Calculated properties

A neutral antimony vacancy (VSb) (site 2 of 7) in InGa4Al2Sb7 (P1) (28-atom supercell, elemental reference states) was studied in MACE-MPA-0 (machine-learned potential), where its defect formation energy equals 1.80 eV.
Within DFT-PBEsol, a neutral As-on-Al antisite (site 1 of 2) in In2GaAl2As5 (Cm) (30-atom cell, from the pure elements) is found to have a defect formation energy of 2.02 eV.
A neutral Cs vacancy in CsI (Fm-3m) (32-atom cell, Cs-rich) was studied in DFT-PBEsol, where its defect formation energy equals 4.45 eV.
Within DFT (r2SCAN), neutral palladium on the platinum site (PdPt) (site 1 of 2) in PtPd2NiSi4 (Pm) (32-atom supercell, elemental reference states) (remark: doubtful: it includes the strain energy of another functional's geometry) is found to have a defect formation energy of 0.41 eV.
Neutral oxygen at an interstitial site (O_{i}) in Ga2BAl3N6 (P31m) (36-atom supercell, elemental reference states) was studied in MACE-MPA-0 (machine-learned potential), where its defect formation energy equals 1.28 eV.
Neutral boron on the gallium site (BGa) in calcite-type GaBO3 (40-atom supercell, elemental reference states) was studied in PW91 (remark: doubtful: it includes the strain energy of another functional's geometry), where its defect formation energy equals 1.33 eV.
Within PBEsol+D3, neutral aluminum on the arsenic site (AlAs) (site 5 of 5) in In5AlPAs5 (P1) (24-atom supercell, elemental reference states) (remark: doubtful: it includes the strain energy of another functional's geometry) is found to have a defect formation energy of 2.16 eV.
Within WC, a neutral vanadium vacancy (Vac_{V}) in VTaNbC3 (P3m1) (24-atom supercell, elemental reference states) (remark: doubtful: it includes the strain energy of another functional's geometry) is found to have a defect formation energy of 4.88 eV.
Within DFT-PBEsol, a neutral indium vacancy (VIn) in In3GaN4 (P-43m) (32-atom supercell, elemental reference states) is found to have a defect formation energy of 6.21 eV.
A neutral tellurium vacancy (VTe) (next to 1 Bi and 2 Sb) in BiSb3Te6 (Cm) (30-atom supercell, elemental reference states) was studied in r2SCAN+D3(BJ), where its defect formation energy equals 1.63 eV.
Within LAK, a neutral Ga interstitial in GaNb4Se8 (F-43m) (26-atom cell, from the pure elements) (remark: doubtful: it includes the strain energy of another functional's geometry) is found to have a defect formation energy of 1.96 eV.
A neutral tantalum vacancy (VTa) in LiNbO3-type LiTaO3 (40-atom supercell, elemental reference states) was studied in DFT-PBEsol, where its defect formation energy equals 18.46 eV.
Within DFT-PBEsol, a neutral germanium vacancy (VGe) in quartz-type GeO2 (O-rich case, periodic cell with 27 atoms) (remark: doubtful) is found to have a defect formation energy of 7.08 eV.
A neutral germanium self-interstitial (Ge_{i}) in Si3Ge (Imm2) (Si-rich case, periodic cell with 32 atoms) was studied in AM05 (remark: doubtful: it includes the strain energy of another functional's geometry), where its defect formation energy equals 2.30 eV.
A neutral phosphorus vacancy (VP) in AlGa3P4 (P-43m) (32-atom supercell, elemental reference states) was studied in DFT-PBE (remark: doubtful: it includes the strain energy of another functional's geometry), where its defect formation energy equals 3.33 eV.
Neutral tantalum on the silicon site (TaSi) in TaSiC2 (P6_3mc) (32-atom supercell, elemental reference states) was studied in PET-OMat-S (machine-learned potential), where its defect formation energy equals 0.30 eV.